First-principles data

Ni$_{2}$V$_{4}$O$_{9}$ [Cc] was studied in r2SCAN+U, where its gap slope with pressure equals -7.6 meV/GPa, its calculated gap slope with log volume equals 1.60 eV, its calculated least direct gap slope with log volume equals 1.82 eV, its log moment slope with log volume equals 0.19 and its hydrostatic bulk modulus equals 211 GPa.
Within r2SCAN, Au$_{4}$ZnIn [Imma] is found to have a states at the Fermi level per eV per atom of its element (Au 5d) of 0.077, a states at the Fermi level per eV per atom of its element (Zn 3d) of 0.006, a states at the Fermi level per eV per atom of its element (In 5s) of 0.12 and a states at the Fermi level per eV per atom of its element (In 5p) of 0.34.